Simulation summary

Formula	Space group	Theory	Shear modulus [GPa]	Young's modulus (Y) [GPa]
Ba2CuS3	Immm	r²SCAN+rVV10	28	71